Simulation summary

Crystal	System	Method	Remark	Principal ¹⁷⁷Hf hyperfine value (smallest in size) [MHz]	Principal ¹⁷⁷Hf hyperfine value (middle in size) [MHz]	Principal ¹⁷⁷Hf hyperfine value (largest in size) [MHz]
ferroelectric orthorhombic hafnia	substitutional Sc impurity at the Hf site (Sc_Hf), charge +1, spin 1, about C1 symmetry, nucleus: Hf with 7 O at 2.09 to 2.22 Å, 2.14 Å from the atom with the most spin	HSE	a lower, rearranged state exists; the electron may be partly the host's own; the isotropic part lacks core polarization	-9.88	-10.2	-11.3